Computed values

trigonal CaZn2As2(0001)/tetragonal SrO2(001) interface
functional: r2SCAN+rVV10
ideal work of separation (W_sep): 0.616 J m⁻²
shortest interfacial contact distance: 2.16 Å
interface dipole Δ: 1.06 eV

Fm-3m LaMg3(111) on P42/mnm MgF2(101), fit 2
functional: r2SCAN+rVV10 with HSE06 band edges
remark: this method failed a lab check: a barrier's change between two metals on one substrate
Schottky barrier height for electrons: 1.65 eV
Schottky barrier height for holes: 7.98 eV

zinc-blende ZnS, partner: Ag(001)
functional: r²SCAN
work of adhesion Wad on Ag(001) (r2SCAN): 0.40 J m⁻²
Wad/W_coh with Ag(001) (r2SCAN): 0.20
r2SCAN interface energy with Ag(001): 1.15 J m⁻²

orthorhombic SrGd2O4(001)/tetragonal ZrO2(100)
functional: r2SCAN+rVV10 with HSE06 band edges
remark: 4f levels left out
valence-band offset (film minus the substrate): 1.31 eV
conduction-band offset (film minus the substrate): 0.707 eV

cubic BaF2(110)/orthorhombic ScAlO3(001)
functional: r2SCAN+rVV10 with HSE06 band edges
valence-band offset (film minus the substrate): -3.42 eV
conduction-band offset (film minus the substrate): -1.12 eV

P-6m2 WN(10-10) on P42/nmc ZrO2(001), fit 2
functional: r2SCAN+rVV10 with HSE06 band edges
remark: this method failed a lab check: a barrier's change between two metals on one substrate
Schottky barrier height for electrons: 1.95 eV
Schottky barrier height for holes: 3.74 eV

fcc Pt(100)/tetragonal SnO(001) interface
functional: r2SCAN+rVV10
remark: this method failed a lab check: work of separation
ideal work of separation (W_sep): 2.86 J m⁻²

tungsten nickel carbide W2NiC3 (R3m)
functional: r²SCAN
ΔHf: 0.21 eV/atom